Simulation summary

Q: What does r²SCAN + Landauer transport give for Ti substituting for Si at the asymmetric 82° grain boundary (-1 3 -2)/(-1 0 1) in C54 TiSi2 (lowest arrangement found, 2.48 antisite atoms per nm², with a the shortest axis and c the longest) (remark: this method missed its lab check on pure metals' clean boundaries; includes any change in the boundary's own structure)?
A: The increase in resistance-area product over the clean boundary is -0.080 fΩ m².

Task: estimate the r²SCAN + Landauer transport result for N at the Σ5(001) twist GB in fcc Rh (interstitial solute, 2.77×10¹⁴ atoms/cm²) (remark: this method missed its lab check on pure metals' clean boundaries; may not be converged).
Answer: increase in resistance-area product over the clean boundary 0.060 fΩ m², resistance–area product (RA) 0.458 fΩ m², mean electron reflectivity 52.1 % and areal Landauer conductance 1.139 ×10¹⁵ S/m²

Q: What does PBEsol + Landauer transport give for the Si impurity in a Σ3 [1-10](112) symmetric tilt boundary of FCC Al (dopant on Al site, 2.56 dopant atoms/nm²) (remark: the same calculation in r2SCAN missed its lab check on pure metals' clean boundaries; the solute changed the boundary's structure; may not be converged)?
A: The increase in resistance-area product over the clean boundary is -0.015 fΩ m², the resistance–area product (RA) is 0.281 fΩ m², the mean electron reflectivity is 29.6 % and the areal Landauer conductance is 1.053 ×10¹⁵ S/m².

Q: What does r²SCAN + Landauer transport give for H interstitial at the asymmetric Σ75 (3 -4 0)/(2 -11 10) grain boundary in bcc Mo (52.2°) (position 1 in the MLIP stability order of 210 sites (most stable = 1), coverage of 0.67 solute atoms per nm²) (remark: this method missed its lab check on pure metals' clean boundaries)?
A: The increase in resistance-area product over the clean boundary is 0.010 fΩ m², the resistance–area product (RA) is 0.954 fΩ m², the mean electron reflectance with the (3 -4 0) grain as the incident side is 53.3 %, the mean electron reflectance with the (2 -11 10) grain as the incident side is 52.6 % and the areal Landauer conductance is 0.5545 ×10¹⁵ S/m².

Task: estimate the PBEsol + Landauer transport result for Sn at the Σ7 (21-30)[0001] symmetric tilt grain boundary in hcp Ru (substituting for Ru, 1.64 solute atoms per nm²) (remark: the same calculation in r2SCAN missed its lab check on pure metals' clean boundaries; may not be converged).
Answer: increase in resistance-area product over the clean boundary 0.166 fΩ m², resistance–area product (RA) 0.746 fΩ m², mean electron reflectivity 52.1 % and areal Landauer conductance 0.6988 ×10¹⁵ S/m²

Task: estimate the LAK + Landauer transport result for θ-CuAl2 (101)[010] STGB containing Ru substituted for Cu (number of solute atoms per unit GB area = 4.34 nm⁻²) (remark: the same calculation in r2SCAN missed its lab check on pure metals' clean boundaries; a lower structure of the clean boundary exists; may not be converged).
Answer: increase in resistance-area product over the clean boundary 0.826 fΩ m², resistance–area product (RA) 1.50 fΩ m², mean electron reflectivity 59.0 % and areal Landauer conductance 0.3927 ×10¹⁵ S/m²

Q: What does LAK + Landauer transport give for interstitial F at the Σ3 (112)[1-10] symmetric tilt grain boundary in CsCl-type NiAl (4.98 solute atoms per nm²) (remark: the same calculation in r2SCAN missed its lab check on pure metals' clean boundaries; the solute changed the boundary's structure; may not be converged)?
A: The increase in resistance-area product over the clean boundary is 0.806 fΩ m², the resistance–area product (RA) is 1.11 fΩ m², the mean electron reflectivity is 53.7 % and the areal Landauer conductance is 0.4834 ×10¹⁵ S/m².

Q: What does PBEsol + Landauer transport give for S substituting for Al at the Σ7 (321)[-111] symmetric tilt grain boundary in CsCl-type RuAl (3.0 solute atoms per nm²) (remark: the same calculation in r2SCAN missed its lab check on pure metals' clean boundaries; may not be converged)?
A: The increase in resistance-area product over the clean boundary is -0.020 fΩ m², the resistance–area product (RA) is 1.04 fΩ m², the mean electron reflectivity is 58.8 % and the areal Landauer conductance is 0.5633 ×10¹⁵ S/m².

Q: What does PBEsol with spin–orbit coupling + Landauer transport give for P at the Σ9 symmetric tilt GB in fcc Ir with boundary plane (221) and tilt axis [1-10] (interstitial solute, 1.13×10¹⁴ atoms/cm²) (remark: the same calculation in r2SCAN missed its lab check on pure metals' clean boundaries; may not be converged)?
A: The increase in resistance-area product over the clean boundary is 0.022 fΩ m², the resistance–area product (RA) is 0.693 fΩ m², the mean electron reflectivity is 56.5 % and the areal Landauer conductance is 0.8150 ×10¹⁵ S/m².

Q: What does PBEsol + Landauer transport give for Mn at the Σ5 (310)[001] symmetric tilt grain boundary of Cu (fcc) (dopant on Cu site, 4.95 dopant atoms/nm²) (remark: the same calculation in r2SCAN missed its lab check on pure metals' clean boundaries; the functionals differ widely on the added resistance; what a magnetic solute adds depends strongly on the functional; may not be converged)?
A: The increase in resistance-area product over the clean boundary is 0.095 fΩ m², the resistance–area product (RA) is 0.246 fΩ m², the mean electron reflectivity is 22.0 % and the areal Landauer conductance is 0.8944 ×10¹⁵ S/m².

Q: What does LAK + Landauer transport give for a (110) twin grain boundary in MnP-type NiSi decorated with interstitial F atoms (number of solute atoms per unit GB area = 1.47 nm⁻²) (remark: the same calculation in r2SCAN missed its lab check on pure metals' clean boundaries)?
A: The increase in resistance-area product over the clean boundary is 0.46 fΩ m², the resistance–area product (RA) is 1.65 fΩ m², the mean electron reflectivity is 49.7 % and the areal Landauer conductance is 0.3015 ×10¹⁵ S/m².

Task: estimate the r²SCAN + Landauer transport result for L12 Al3Sc Σ5 (210)[001] STGB containing Cl substituted for Sc (number of solute atoms per unit GB area = 0.89 nm⁻²) (remark: this method missed its lab check on pure metals' clean boundaries).
Answer: increase in resistance-area product over the clean boundary 0.7 fΩ m², resistance–area product (RA) 2.24 fΩ m², mean electron reflectivity 56.3 % and areal Landauer conductance 0.2518 ×10¹⁵ S/m²